α-Al2O3 (R-3c), C on O's site next to F on O's site, charge +1, spin 1, about C1 symmetry, nucleus: C with 4 Al at 1.93 to 2.10 Å, part of the defect and with the most spin by PBEsol on HSE06 geometries (remark: the ground state is unsure) -> isotropic ¹³C hyperfine coupling constant 28.2 MHz, dipolar part of the ¹³C hyperfine interaction, (A∥ − A_iso)/2 -31.9 MHz, Voronoi spin population of the atom 1.340 electrons
3C-carborundum (F-43m), Au replacing Si, 3C polytype, charge +1, spin 1, about C1 symmetry, nucleus: C with 3 Si at 1.86 to 1.90 Å and 1 Au at 2.10 Å, 3.46 Å from the atom with the most spin by DD-PBE0 on HSE06 geometries (remark: the ground state is unsure) -> isotropic ¹³C hyperfine coupling constant 10.6 MHz, dipolar part of the ¹³C hyperfine interaction, (A∥ − A_iso)/2 11.9 MHz, Voronoi spin population of the atom 0.271 electrons